First-principles data

Crystal; Symmetry; Theory; Maximum local spin moment [Bohr magnetons]; Maximum absolute local orbital moment [Bohr magnetons]; Formation energy referenced to the I41/a phases of UGeO4 and USiO4 [meV/atom]
U2SiGeO8; I-4, No. 82; PBEsol+SOC; 1.638; 2.279; 5.712